Calculated properties

Calculations on As22Se57S21 glass with r²SCAN with HSE06's shift (remark: a learned potential made the glass) yield a refractive index at a wavelength of 1550 nm of 2.613.
With r²SCAN with HSE06's shift, we obtain for 52.5B2O3–11.5P2O5–21.3MgO–14.8SiO2 glass (mol%) (remark: a learned potential made the glass) a computed Tauc band gap of 7.53 eV and a refractive index at a wavelength of 633 nm of 1.499.